DFT results

Within r2SCAN+rVV10, a V atom (in ClOV; bonded to O and Cl, and to 2 O of the surface) of the adsorbed product of the step O-VOCl2* + H → O-VOCl* + HCl (earlier: VOCl3 binds at O-H and loses Cl as HCl) on (101) surface of α-cristobalite SiO2 with a single-silanol density of 4.9 nm⁻² (adsorbed at a surface density of 0.61 × 10¹⁴ per cm²) (remark: the product may have lower forms) is found to have a r(V-O) of 1.59 angstrom, a r(V-Cl) of 2.22 angstrom, a minimum V–O bond distance to the substrate of 1.81 angstrom, a maximum V–O bond distance to the substrate of 2.06 angstrom and a height along the surface normal, measured from the adsorbate-free slab's topmost heavy atom of 0.9 angstrom.

A Ba-on-Hf substitution neighboring a Ta-on-Hf substitution (Ba_Hf–Ta_Hf) in monoclinic HfO2 (charge -2, spin 1/2, about C1 symmetry, nucleus: Ta with 7 O at 1.94 to 2.35 Å, part of the defect and with the most spin) was studied in PBEsol on HSE06 geometries, where its spin density integrated over the atom's Voronoi cell equals 0.538 electrons.